DFT results

According to LDA + Kubo-Greenwood on PBEsol geometries, randomly located tungsten vacancy defects (V_W) in WC [No. 187] (11.8 defects per 100 lattice sites, i.e. 24% of the W sublattice, static lattice, directionally averaged) (remark: not checked against measurements; some light atoms bonded to each other; not fully relaxed) has a residual resistivity of 272 μΩ cm and a residual resistivity per defect concentration of 23 μΩ cm per % of sites.

At the DFT-r2SCAN level, the (31-44) twin boundary in hcp Zr (remark: not checked against measurements; r2SCAN puts another bulk phase lower; a lower structure may exist; the work of separation may be too high; may not be converged; may depend on the cell's size; the boundary is a wide layer) shows a work of separation of 2.95 J/m².

According to RPBE//rev-vdW-DF2, a (001) slab of Ni₂Si [No. 62] (outer planes as cut: Ni/Si/Ni/Ni at depths of 0.0/0.6/1.0/1.9 Å, axes: 5.0 × 3.7 × 7.0 Å) (remark: not checked against measurements) has a work function of 4.54 eV. Experimentally, Ni2Si (Pnma) has a work function of 4.94 eV.

At the r²SCAN+rVV10 level, fluorinated HfO₂(001) (monoclinic), 7.6 bridging F nm⁻², after adsorption of 0.9 HF nm⁻² (surface unit cell of 1.05 nm²) (remark: the starting surface has a lower form) shows a highest occupied level of the slab (relative to vacuum) of -8.12 eV and a lowest unoccupied level of the slab (relative to vacuum) of -3.34 eV.